Crystal  Case  Theory  Remark  Result
hydroxylated monoclinic ZrO2(001), with 7.5 bridging OH per nm²  etch step *Zr + *OH + HBr(g) → *Zr-Br + H2O(g) (HBr turning OH into H2O), 1.07 nm² cell  r2SCAN+rVV10  not checked against measurements; no saddle was found  E_act (measured from the beginning of the reaction pathway) 0.00 eV; overall activation energy (maximum energy rise from any state to any later state, desorption included) 1.28 eV
otherwise H-passivated Si(110) surface  reaction GeH3C4H9(g) → GeH2C4H9* + H* (dissociative adsorption) at two bonded surface atoms (bare Si and bare Si), 1.25 nm² cell  HSE06-D3(BJ)//r2SCAN+rVV10 with a ωB97M-V cluster correction  r2SCAN+rVV10 missed its lab check on barriers  forward reaction barrier from the adsorbed state 0.80 eV; ΔE‡ measured from the infinitely separated reactants 0.07 eV; energetic span of the reaction path (largest rise from any state to a later one) 0.80 eV